DFT results

Compound  Symmetry  Case  Method  Remark  Formation energy [eV/atom]
ordered Ba0.5Sr0.5Te  P4/mmm  -  DFT-r2SCAN  -  -2.1
Ni2NbGe2  I4/mmm  -  DFT-r2SCAN  -  -0.3
Al5Cu4Ru  P4/mmm  -  PET-OMat-S (machine-learned potential)  -  -0.3
InPd4Sc2Zn  C2/m  C2/m atomic arrangement  DFT-PBEsol  -  -0.8
CuIn2Pd3  P3m1  -  optB88-vdW  doubtful: it includes the strain energy of another functional's geometry  -0.1
Hg4Se2SnTe3  R-3m  -  WC  doubtful: it includes the strain energy of another functional's geometry  -0.2
AlB4P3Sb2  Imm2  -  DFT-r2SCAN  -  0.0
Ir2O6Sr  P-31m  -  DFT-r2SCAN  -  -1.4
HfSe3  Cmcm  -  DFT (LDA)  doubtful: it includes the strain energy of another functional's geometry  -1.0
C10H4F2O2Se  Pnma  -  r2SCAN+D3(BJ)  -  -0.3
Ca2AlBiO6  R3  -  SCAN+rVV10  doubtful  -2.6
CdSb2  P-3m1  -  DFT-HSE06  doubtful: it includes the strain energy of another functional's geometry  0.1